At the PBE+D3(BJ) level, PbSi₃C₄ [#25] (remark: without LO-TO splitting) shows a highest phonon wavenumber at q = 0 (without LO–TO splitting) of 851 cm⁻¹.